Relaxed structures from a DFT study of these cases:
- a Ge dangling bond (backed by three Ge) with N in place of the Ge near the interface of GeO2 on Ge(001)
- a Ge dangling bond (backed by three Ge) near the interface of GeO2 on Ge(001)

They can include metastable forms and reference structures, such as a clean host or a free molecule. Learned potentials proposed many of the starting structures, and made any amorphous part.

A periodic cell (Ge123H5NO63), relaxed in r2SCAN:
192
Lattice="11.3532 0 0 0 11.3532 0 0.4811 -0.3806 28.5721" pbc="T T T"
O 5.027 4.733 0.069
O 5.815 0.495 0.615
O 8.537 8.256 0.794
O 3.182 2.753 0.874
H 11.129 5.444 1.038
Ge 7.225 1.369 1.278
Ge 9.743 9.488 1.302
Ge 2.01 1.521 1.429
Ge 2.326 7.755 1.439
Ge 4.29 3.997 1.503
Ge 10.154 4.376 1.547
Ge 7.296 7.205 1.588
N 3.698 9.11 1.958
Ge 0.211 8.44 2.644
Ge 3.087 10.852 2.641
Ge 8.583 11.198 2.643
Ge 0.183 2.722 2.74
Ge 2.991 5.676 2.715
Ge 5.388 8.471 2.713
Ge 5.906 2.75 2.823
Ge 8.638 5.647 2.978
Ge 4.458 1.159 4.078
Ge 10.047 1.272 4.087
Ge 1.542 4.22 4.132
Ge 7.059 9.868 4.067
Ge 10.181 7.048 4.204
Ge 1.476 9.862 4.208
Ge 7.236 4.162 4.298
Ge 4.375 6.919 4.291
Ge 2.997 2.698 5.452
Ge 8.604 8.462 5.48
Ge 11.432 -0.069 5.598
Ge 8.688 2.698 5.594
Ge 0.166 5.582 5.639
Ge 2.919 8.4 5.604
Ge 5.828 11.257 5.646
Ge 5.815 5.553 5.694
Ge 7.261 1.312 7.045
Ge 1.555 1.352 6.953
Ge 4.369 4.089 7.012
Ge 10.088 4.141 7.015
Ge 7.265 7.032 6.993
Ge 4.379 9.818 7.005
Ge 10.006 9.843 6.997
Ge 1.558 6.985 7.072
Ge 2.96 -0.085 8.378
Ge 0.168 2.742 8.431
Ge 5.819 2.72 8.439
Ge 8.66 5.589 8.397
Ge 5.824 8.417 8.425
Ge 11.446 8.411 8.421
Ge 8.651 -0.101 8.477
Ge 2.979 5.541 8.456
Ge 4.371 1.304 9.835
Ge 7.242 4.18 9.818
Ge 1.557 9.839 9.801
Ge 10.107 1.32 9.863
Ge 1.559 4.139 9.894
Ge 4.428 6.978 9.853
Ge 10.05 6.982 9.86
Ge 7.217 9.829 9.886
Ge 8.683 2.792 11.228
Ge 2.993 8.435 11.229
Ge 5.756 -0.11 11.271
Ge 11.531 -0.124 11.259
Ge 2.999 2.719 11.303
Ge 5.829 5.551 11.28
Ge 11.477 5.573 11.278
Ge 8.64 8.397 11.297
Ge 7.186 1.398 12.566
Ge 1.573 7.014 12.631
Ge 1.604 1.256 12.713
Ge 4.409 4.157 12.732
Ge 10.082 4.16 12.734
Ge 7.214 6.967 12.72
Ge 10.116 9.816 12.673
Ge 4.361 9.834 12.751
Ge 8.618 -0.026 13.878
Ge 5.84 2.728 14.143
Ge 11.547 2.685 14.08
Ge 2.952 5.609 14.082
Ge 5.762 8.369 14.138
Ge 11.57 8.392 14.122
Ge 8.661 5.6 14.159
Ge 2.974 -0.118 14.266
Ge 7.312 9.859 15.293
Ge 10.046 1.25 15.381
Ge 1.613 4.118 15.486
Ge 4.507 1.265 15.646
Ge 7.251 4.162 15.578
Ge 4.258 7.025 15.622
Ge 10.167 6.965 15.558
Ge 1.544 9.778 15.729
Ge 9.159 8.949 16.572
Ge 10.881 10.772 16.736
Ge 8.936 2.878 16.814
Ge 6.031 -0.221 16.875
Ge 3.322 3.038 16.92
Ge 11.343 5.267 16.889
Ge 5.629 5.462 16.884
O 10.092 4.096 17.332
Ge 2.949 8.415 17.291
O 4.481 4.255 17.525
H 6.919 0.632 17.778
H 0.584 5.654 18.224
O 6.383 6.431 18.177
O 8.402 8.835 18.185
O 10.806 0.164 18.362
O 8.475 2.145 18.37
O 2.502 2.489 18.393
Ge 4.723 9.732 18.376
O 2.102 7.458 18.601
O 4.014 -0.228 19.217
O 10.694 7.525 19.346
O 6.774 3.901 19.593
O 5.52 8.747 19.632
Ge 6.365 7.219 19.745
Ge 9.202 8.412 19.679
O 1.116 9.77 19.723
Ge 0.971 8.03 19.826
Ge 8.272 3.005 19.871
Ge 11.073 10.814 19.932
Ge 2.622 2.959 20.072
O 9.672 3.982 20.202
O 3.886 4.134 20.304
O 7.97 7.46 20.449
O 1.159 3.792 20.501
O 9.71 9.864 20.529
Ge 5.537 4.404 20.745
Ge 4.004 0.242 20.888
O 5.648 6.137 20.936
O 11.469 0.765 20.988
O 2.851 1.535 21.053
O 8.068 1.928 21.233
O 5.616 0.751 21.331
Ge 10.992 3.909 21.341
O 1.27 7.6 21.493
O 3.563 10.195 21.818
O 10.899 5.457 22.099
Ge 6.585 1.929 22.174
O 5.916 3.553 22.23
O 5.769 8.403 22.551
Ge 11.254 1.116 22.69
O 10.759 2.787 22.652
Ge 0.465 6.738 22.802
Ge 4.474 9.475 23.114
O 10.052 0.027 23.276
O 3.454 2.781 23.594
O 1.297 0.972 23.735
O 7.786 6.422 23.742
O 10.507 7.578 23.657
O 6.953 1.522 23.817
Ge 6.192 7.178 23.764
O 4.745 6.143 23.936
O 1.764 6.229 23.867
H 3.975 3.505 23.963
O 3.259 8.61 24.015
O 5.033 10.809 24.094
Ge 3.249 6.936 24.506
Ge 2.178 2.197 24.629
Ge 6.543 0.062 24.686
Ge 9.316 6.734 24.665
O 7.936 10.358 24.658
Ge 9.531 -0.269 24.925
O 1.145 3.551 25.003
O 10.195 5.297 25.175
O 6.084 8.264 25.153
O 10.476 9.77 25.561
H 9.52 0.969 25.796
O 2.958 1.407 25.988
Ge 11.393 4.367 26.072
O 8.76 7.621 26.087
O 3.179 6.791 26.245
O 6.334 0.535 26.356
O 1.696 10.179 26.44
Ge 7.084 7.945 26.536
O 10.5 3.059 26.846
Ge 11.528 9.448 26.89
O 0.496 7.737 26.955
Ge 2.691 0.088 27.086
O 6.373 6.468 27.129
O 1.038 5.178 27.285
Ge 1.885 6.749 27.451
O 8.154 4.343 27.619
O 6.814 9.286 27.629
O 4.147 10.614 27.632
Ge 5.889 10.793 27.636
Ge 9.388 3.231 28.207
Ge 6.935 5.367 28.375
O 10.794 9.937 28.409
O 1.777 0.669 28.46
O 8.612 1.655 28.474

A periodic cell (Ge123H5NO63, charge +1, net moment 1 μB), relaxed in r2SCAN:
192
Lattice="11.3532 0 0 0 11.3532 0 0.4811 -0.3806 28.5721" pbc="T T T"
O 5.021 4.723 0.063
O 5.812 0.477 0.614
O 8.529 8.253 0.788
O 3.176 2.743 0.872
H 11.123 5.434 1.026
Ge 7.218 1.361 1.26
Ge 9.737 9.481 1.289
Ge 1.998 1.512 1.413
Ge 2.322 7.748 1.411
Ge 4.283 3.989 1.491
Ge 10.144 4.368 1.53
Ge 7.288 7.193 1.566
N 3.697 9.106 1.941
Ge 0.207 8.426 2.637
Ge 3.081 10.842 2.625
Ge 8.579 11.195 2.638
Ge 0.173 2.716 2.724
Ge 2.979 5.673 2.709
Ge 5.381 8.463 2.696
Ge 5.902 2.74 2.817
Ge 8.63 5.64 2.962
Ge 7.05 9.863 4.049
Ge 4.455 1.148 4.061
Ge 10.043 1.266 4.076
Ge 1.534 4.21 4.117
Ge 10.173 7.038 4.19
Ge 1.47 9.851 4.193
Ge 7.231 4.155 4.285
Ge 4.369 6.912 4.277
Ge 2.993 2.688 5.444
Ge 8.595 8.454 5.472
Ge 8.683 2.69 5.589
Ge 0.161 5.577 5.632
Ge 2.914 8.395 5.598
Ge 5.821 11.246 5.641
Ge 11.427 11.274 5.59
Ge 5.807 5.545 5.686
Ge 1.548 1.342 6.941
Ge 7.253 1.303 7.032
Ge 4.362 4.081 7
Ge 10.084 4.135 7.004
Ge 7.257 7.023 6.981
Ge 4.373 9.81 6.997
Ge 9.998 9.836 6.983
Ge 1.553 6.979 7.06
Ge 2.952 -0.092 8.378
Ge 0.162 2.733 8.428
Ge 5.811 2.712 8.437
Ge 8.655 5.583 8.395
Ge 5.818 8.408 8.424
Ge 11.439 8.407 8.418
Ge 8.644 -0.11 8.476
Ge 2.975 5.533 8.454
Ge 4.364 1.296 9.83
Ge 7.235 4.173 9.809
Ge 4.42 6.972 9.847
Ge 1.55 9.833 9.795
Ge 10.1 1.312 9.855
Ge 1.553 4.131 9.886
Ge 10.045 6.978 9.852
Ge 7.21 9.821 9.88
Ge 8.674 2.784 11.231
Ge 2.986 8.43 11.235
Ge 5.75 -0.116 11.275
Ge 11.523 -0.13 11.264
Ge 2.991 2.711 11.309
Ge 5.824 5.545 11.282
Ge 11.473 5.567 11.28
Ge 8.635 8.39 11.301
Ge 7.182 1.388 12.566
Ge 1.569 7.006 12.631
Ge 1.598 1.244 12.713
Ge 4.405 4.149 12.729
Ge 10.076 4.154 12.729
Ge 7.207 6.963 12.718
Ge 4.354 9.829 12.749
Ge 10.114 9.803 12.672
Ge 8.614 -0.037 13.889
Ge 11.541 2.682 14.09
Ge 2.95 5.602 14.093
Ge 5.755 8.363 14.147
Ge 11.568 8.383 14.132
Ge 5.835 2.719 14.151
Ge 8.656 5.593 14.167
Ge 2.967 -0.125 14.278
Ge 7.3 9.854 15.301
Ge 10.04 1.245 15.383
Ge 1.604 4.117 15.489
Ge 4.502 1.259 15.65
Ge 7.243 4.158 15.577
Ge 4.249 7.026 15.626
Ge 10.157 6.963 15.562
Ge 1.538 9.772 15.734
Ge 9.147 8.946 16.586
Ge 10.873 10.771 16.749
Ge 8.925 2.87 16.827
Ge 6.024 -0.225 16.888
Ge 3.312 3.034 16.933
Ge 11.335 5.265 16.905
Ge 5.625 5.463 16.897
O 10.085 4.089 17.322
Ge 2.942 8.412 17.309
O 4.474 4.253 17.52
H 6.918 0.633 17.782
H 0.574 5.64 18.243
O 6.372 6.437 18.183
O 8.394 8.827 18.195
O 10.802 0.161 18.369
O 8.464 2.14 18.376
O 2.493 2.486 18.399
Ge 4.718 9.73 18.394
O 2.09 7.447 18.6
O 4.013 -0.223 19.22
O 10.688 7.519 19.342
O 6.779 3.907 19.598
O 5.519 8.746 19.641
Ge 9.199 8.405 19.69
O 1.111 9.762 19.712
Ge 6.36 7.215 19.76
Ge 0.963 8.023 19.832
Ge 8.27 3.003 19.883
Ge 11.072 10.808 19.941
Ge 2.618 2.956 20.082
O 9.682 3.968 20.192
O 3.892 4.123 20.293
O 1.161 3.799 20.504
O 7.967 7.451 20.456
O 9.708 9.858 20.534
Ge 5.537 4.398 20.753
Ge 4.002 0.243 20.896
O 5.639 6.132 20.942
O 11.469 0.761 20.991
O 2.841 1.529 21.058
O 8.067 1.926 21.243
O 5.614 0.756 21.327
Ge 10.992 3.906 21.345
O 1.264 7.598 21.497
O 3.563 10.188 21.81
O 10.89 5.456 22.096
Ge 6.582 1.926 22.183
O 5.916 3.551 22.238
O 5.764 8.395 22.545
Ge 11.252 1.112 22.694
O 10.761 2.784 22.655
Ge 0.457 6.733 22.806
Ge 4.471 9.467 23.109
O 10.048 0.021 23.273
O 3.456 2.774 23.588
O 1.295 0.966 23.738
O 7.781 6.414 23.741
O 10.5 7.575 23.659
O 6.948 1.516 23.824
Ge 6.187 7.17 23.759
O 4.74 6.135 23.934
O 1.756 6.224 23.872
H 3.979 3.496 23.958
O 3.253 8.604 24.008
O 5.028 10.804 24.087
Ge 3.245 6.931 24.499
Ge 2.181 2.191 24.625
Ge 6.537 0.052 24.685
Ge 9.309 6.727 24.664
O 7.93 10.349 24.656
Ge 9.524 -0.276 24.921
O 1.153 3.549 25.002
O 6.077 8.26 25.145
O 10.195 5.293 25.174
O 10.465 9.761 25.56
H 9.513 0.962 25.793
O 2.962 1.4 25.984
Ge 11.394 4.361 26.064
O 8.752 7.608 26.09
O 3.177 6.795 26.242
O 6.324 0.52 26.357
O 1.693 10.167 26.433
Ge 7.074 7.937 26.528
O 10.503 3.051 26.839
Ge 11.522 9.446 26.883
O 0.484 7.734 26.97
Ge 2.687 0.079 27.075
O 6.357 6.457 27.115
O 1.036 5.172 27.283
Ge 1.877 6.743 27.434
O 8.146 4.331 27.603
O 6.8 9.268 27.633
O 4.136 10.607 27.644
Ge 5.879 10.775 27.633
Ge 9.381 3.221 28.188
O 1.767 0.663 28.447
Ge 6.927 5.357 28.352
O 10.793 9.937 28.407
O 8.605 1.645 28.46

A periodic cell (Ge123H5NO63), relaxed in r2SCAN:
192
Lattice="11.3532 0 0 0 11.3532 0 0.4811 -0.3806 28.5721" pbc="T T T"
O 8.203 2.102 0.031
O 5.101 4.758 0.094
O 5.824 0.649 0.559
O 8.608 8.278 0.746
O 3.228 2.805 0.791
H 0.061 5.555 1.218
Ge 7.226 1.402 1.342
Ge 1.36 6.791 1.275
Ge 9.751 9.541 1.291
Ge 2.174 1.511 1.448
Ge 4.341 3.995 1.495
Ge 10.255 4.353 1.582
Ge 7.353 7.31 1.627
N 4.333 9.669 1.982
Ge 2.991 5.607 2.726
Ge 0.164 8.445 2.655
Ge 3.423 11.028 2.721
Ge 8.635 11.246 2.672
Ge 0.34 2.708 2.761
Ge 5.615 8.728 2.81
Ge 5.959 2.815 2.875
Ge 8.721 5.723 2.961
Ge 10.119 1.316 4.088
Ge 1.652 9.889 4.069
Ge 4.549 1.31 4.229
Ge 1.62 4.203 4.225
Ge 4.423 7.046 4.158
Ge 7.253 9.923 4.222
Ge 7.33 4.222 4.3
Ge 10.212 7.094 4.28
Ge 0.186 11.261 5.524
Ge 8.761 2.738 5.608
Ge 3.075 2.76 5.585
Ge 5.835 5.629 5.619
Ge 2.988 8.44 5.569
Ge 8.71 8.5 5.607
Ge 5.931 -0.031 5.707
Ge 0.236 5.62 5.664
Ge 1.6 1.342 6.962
Ge 10.15 4.179 7.034
Ge 7.284 7.056 7.003
Ge 4.442 9.854 7.003
Ge 10.135 9.893 7.037
Ge 7.346 1.37 7.097
Ge 4.459 4.18 7.05
Ge 1.641 7.036 7.073
Ge 3.014 -0.071 8.392
Ge 0.219 2.752 8.436
Ge 8.695 5.615 8.402
Ge 0.188 8.446 8.449
Ge 5.866 8.448 8.441
Ge 8.74 -0.06 8.5
Ge 5.891 2.777 8.467
Ge 3.05 5.604 8.481
Ge 4.426 1.337 9.832
Ge 1.629 9.864 9.839
Ge 10.171 1.354 9.898
Ge 1.62 4.165 9.886
Ge 7.304 4.218 9.854
Ge 4.481 7.024 9.89
Ge 10.101 7.014 9.853
Ge 7.278 9.861 9.884
Ge 0.234 -0.102 11.285
Ge 5.805 -0.085 11.269
Ge 3.049 2.741 11.304
Ge 8.736 2.817 11.253
Ge 5.878 5.582 11.304
Ge 11.522 5.59 11.271
Ge 8.689 8.421 11.298
Ge 3.048 8.466 11.269
Ge 7.229 1.418 12.571
Ge 1.613 7.03 12.638
Ge 1.657 1.281 12.727
Ge 4.453 4.174 12.74
Ge 10.132 4.186 12.746
Ge 7.262 6.999 12.734
Ge 10.157 9.833 12.685
Ge 4.413 9.864 12.771
Ge 8.647 -0.015 13.886
Ge 0.237 2.703 14.088
Ge 5.879 2.737 14.148
Ge 2.985 5.618 14.086
Ge 0.25 8.4 14.132
Ge 8.702 5.622 14.166
Ge 5.802 8.39 14.154
Ge 3.019 -0.097 14.283
Ge 7.339 9.878 15.315
Ge 10.081 1.262 15.376
Ge 1.647 4.132 15.496
Ge 7.284 4.179 15.575
Ge 4.291 7.032 15.623
Ge 10.204 6.972 15.575
Ge 4.551 1.277 15.662
Ge 1.575 9.792 15.733
Ge 9.183 8.951 16.577
Ge 10.9 10.776 16.729
Ge 8.964 2.887 16.804
Ge 6.046 -0.226 16.912
Ge 3.355 3.045 16.917
Ge 11.372 5.266 16.906
Ge 5.652 5.462 16.888
O 10.133 4.081 17.346
Ge 2.959 8.404 17.287
O 4.492 4.273 17.542
H 6.929 0.614 17.83
H 0.611 5.641 18.244
O 6.414 6.41 18.191
O 8.403 8.823 18.18
O 8.455 2.137 18.337
O 10.792 0.168 18.353
O 2.538 2.452 18.375
Ge 4.719 9.709 18.39
O 2.1 7.451 18.597
O 3.958 11.063 19.246
O 10.681 7.505 19.338
O 6.698 3.843 19.569
O 5.506 8.717 19.647
Ge 9.189 8.39 19.677
O 1.095 9.761 19.7
Ge 8.207 2.967 19.847
Ge 6.356 7.192 19.759
Ge 0.958 8.021 19.811
Ge 11.048 10.797 19.913
Ge 2.585 2.932 20.052
O 9.586 3.963 20.198
O 3.815 4.136 20.329
O 1.084 3.728 20.417
O 7.957 7.449 20.462
O 9.697 9.843 20.524
Ge 5.484 4.371 20.734
Ge 3.929 0.196 20.91
O 5.632 6.101 20.939
O 11.428 0.748 20.972
O 2.805 1.518 21.049
O 7.998 1.866 21.189
Ge 10.94 3.874 21.291
O 5.55 0.67 21.358
O 1.236 7.607 21.489
O 3.435 10.188 21.876
O 10.871 5.439 22.01
Ge 6.528 1.874 22.15
O 5.858 3.498 22.209
O 10.715 2.768 22.62
O 5.604 8.372 22.582
Ge 11.18 1.087 22.666
Ge 0.384 6.726 22.755
O 9.94 0.037 23.242
Ge 4.339 9.459 23.173
O 3.403 2.686 23.614
O 10.397 7.542 23.585
O 1.221 0.882 23.708
O 7.639 6.403 23.685
O 6.905 1.471 23.79
Ge 6.055 7.161 23.791
O 1.637 6.212 23.874
H 3.93 3.389 24.014
O 4.618 6.117 23.998
O 3.15 8.586 24.113
O 4.939 10.786 24.138
Ge 3.114 6.896 24.55
Ge 2.096 2.101 24.608
Ge 9.187 6.692 24.563
O 7.861 10.298 24.622
Ge 6.478 0.024 24.676
Ge 9.439 -0.288 24.893
O 1.03 3.462 24.885
O 9.982 5.169 24.956
O 5.995 8.239 25.186
O 10.474 9.808 25.503
H 9.38 0.938 25.777
Ge 11.149 4.212 25.846
O 2.816 1.368 26.023
O 8.715 7.608 25.994
O 6.331 0.539 26.335
O 2.959 6.631 26.283
Ge 7.069 7.969 26.528
O 1.704 10.08 26.497
O 10.301 2.927 26.694
O 11.672 7.698 26.857
Ge 11.478 9.433 26.853
Ge 2.677 0.022 27.12
O 0.64 5.042 27.139
O 6.391 6.503 27.178
Ge 1.545 6.537 27.331
O 6.882 9.339 27.604
O 4.175 10.591 27.589
Ge 5.907 10.816 27.646
O 8.241 4.455 27.71
Ge 9.434 3.263 28.19
Ge 6.973 5.445 28.45
O 10.791 9.956 28.377
O 1.84 0.59 28.546

A periodic cell (Ge123H5NO63), relaxed in HSE06:
192
Lattice="11.3532 0 0 0 11.3532 0 0.4811 -0.3806 28.5721" pbc="T T T"
O 5.006 4.752 0.1
O 5.82 0.48 0.601
O 8.522 8.264 0.828
O 3.168 2.746 0.916
H 11.128 5.434 1.05
Ge 7.211 1.354 1.285
Ge 9.733 9.486 1.321
Ge 2.001 1.508 1.446
Ge 4.275 3.994 1.52
Ge 2.317 7.744 1.452
Ge 10.147 4.371 1.559
Ge 7.28 7.203 1.596
N 3.684 9.102 1.961
Ge 0.171 2.708 2.748
Ge 2.976 5.669 2.731
Ge 0.198 8.43 2.654
Ge 5.366 8.461 2.721
Ge 3.071 10.835 2.653
Ge 8.567 11.192 2.658
Ge 5.893 2.736 2.826
Ge 8.622 5.642 2.983
Ge 4.446 1.145 4.079
Ge 10.033 1.263 4.094
Ge 1.526 4.211 4.138
Ge 7.038 9.858 4.071
Ge 10.169 7.039 4.209
Ge 1.46 9.849 4.217
Ge 7.223 4.151 4.3
Ge 4.36 6.911 4.303
Ge 2.986 2.688 5.449
Ge 8.589 8.454 5.478
Ge 8.677 2.691 5.597
Ge 0.152 5.573 5.642
Ge 2.905 8.392 5.61
Ge 11.418 11.275 5.603
Ge 5.804 5.542 5.697
Ge 5.815 11.248 5.651
Ge 1.543 1.345 6.951
Ge 7.249 1.305 7.045
Ge 4.354 4.078 7.009
Ge 10.074 4.134 7.017
Ge 7.254 7.024 6.99
Ge 4.365 9.81 7.008
Ge 9.989 9.833 6.996
Ge 1.544 6.977 7.073
Ge 2.946 -0.091 8.376
Ge 0.156 2.734 8.427
Ge 5.806 2.712 8.436
Ge 8.648 5.583 8.396
Ge 5.813 8.409 8.421
Ge 11.43 8.404 8.418
Ge 8.638 -0.108 8.475
Ge 2.967 5.531 8.452
Ge 4.358 1.298 9.832
Ge 7.229 4.174 9.812
Ge 4.415 6.97 9.844
Ge 1.543 9.832 9.794
Ge 10.095 1.313 9.857
Ge 1.547 4.13 9.89
Ge 10.037 6.977 9.858
Ge 7.204 9.821 9.882
Ge 8.671 2.786 11.218
Ge 2.982 8.429 11.218
Ge 5.744 -0.118 11.264
Ge 11.518 -0.13 11.252
Ge 2.987 2.712 11.298
Ge 5.815 5.544 11.271
Ge 11.466 5.566 11.27
Ge 8.629 8.392 11.293
Ge 7.175 1.392 12.554
Ge 1.565 7.007 12.618
Ge 1.592 1.246 12.703
Ge 4.397 4.152 12.725
Ge 10.071 4.153 12.723
Ge 7.199 6.962 12.709
Ge 4.348 9.827 12.74
Ge 10.105 9.811 12.668
Ge 8.607 -0.028 13.87
Ge 5.829 2.719 14.126
Ge 11.537 2.68 14.068
Ge 2.941 5.607 14.073
Ge 8.647 5.593 14.14
Ge 5.75 8.364 14.126
Ge 11.563 8.387 14.105
Ge 2.961 -0.127 14.253
Ge 7.297 9.857 15.28
Ge 10.034 1.251 15.373
Ge 1.6 4.113 15.473
Ge 10.155 6.963 15.529
Ge 4.492 1.26 15.626
Ge 7.239 4.154 15.556
Ge 4.249 7.024 15.61
Ge 1.533 9.769 15.713
Ge 9.154 8.947 16.545
Ge 10.874 10.769 16.718
Ge 8.923 2.881 16.802
Ge 6.014 -0.223 16.862
Ge 3.311 3.03 16.899
Ge 11.325 5.268 16.864
Ge 5.621 5.453 16.86
O 10.072 4.106 17.3
Ge 2.938 8.409 17.277
O 4.476 4.242 17.481
H 6.905 0.635 17.761
H 0.573 5.668 18.191
O 6.384 6.402 18.155
O 8.418 8.814 18.159
O 10.822 0.135 18.352
O 8.463 2.155 18.355
O 2.514 2.476 18.377
Ge 4.711 9.726 18.364
O 2.091 7.448 18.576
O 4.024 -0.249 19.23
O 10.689 7.507 19.339
O 6.781 3.901 19.595
O 5.523 8.72 19.582
Ge 6.365 7.201 19.711
Ge 9.202 8.396 19.655
O 1.108 9.734 19.712
Ge 0.966 8.001 19.809
Ge 8.271 3.003 19.861
Ge 11.082 10.788 19.92
Ge 2.628 2.947 20.05
O 9.678 3.961 20.2
O 3.892 4.117 20.274
O 7.964 7.45 20.412
O 1.157 3.756 20.48
O 9.711 9.846 20.495
Ge 5.533 4.401 20.727
Ge 4.018 0.235 20.892
O 5.64 6.13 20.898
O 11.507 0.71 20.991
O 2.882 1.539 21.04
O 8.057 1.93 21.217
O 5.619 0.752 21.34
Ge 11 3.882 21.329
O 1.251 7.567 21.472
O 3.586 10.2 21.834
O 10.931 5.41 22.117
Ge 6.586 1.936 22.165
O 5.912 3.551 22.206
O 10.764 2.742 22.617
O 5.762 8.384 22.559
Ge 11.295 1.089 22.681
Ge 0.465 6.719 22.796
Ge 4.49 9.472 23.125
O 10.128 -0.018 23.291
O 3.461 2.833 23.638
O 10.498 7.539 23.647
O 1.338 1.001 23.721
O 7.778 6.405 23.744
O 6.948 1.539 23.808
Ge 6.188 7.162 23.764
O 1.771 6.25 23.861
H 3.977 3.552 24.013
O 4.738 6.143 23.951
O 3.283 8.611 24.034
O 5.07 10.798 24.091
Ge 3.249 6.94 24.517
Ge 2.184 2.221 24.644
O 7.956 10.39 24.64
Ge 6.562 0.081 24.681
Ge 9.306 6.712 24.661
Ge 9.559 -0.28 24.923
O 1.124 3.544 25.029
O 6.095 8.246 25.145
O 10.188 5.296 25.204
O 10.45 9.755 25.616
H 9.561 0.976 25.77
O 2.944 1.429 26.006
Ge 11.384 4.368 26.095
O 8.743 7.599 26.074
O 3.165 6.791 26.252
O 6.345 0.529 26.351
O 1.668 10.222 26.439
Ge 7.079 7.934 26.533
O 10.488 3.073 26.873
Ge 11.532 9.461 26.922
O 0.53 7.765 27.019
Ge 2.69 0.102 27.088
O 6.374 6.466 27.141
O 1.028 5.192 27.294
Ge 1.896 6.745 27.475
O 6.798 9.282 27.604
O 4.149 10.627 27.606
Ge 5.887 10.79 27.623
O 8.127 4.32 27.66
Ge 9.374 3.223 28.226
Ge 6.917 5.365 28.385
O 10.807 9.936 28.444
O 1.79 0.664 28.473
O 8.619 1.649 28.507
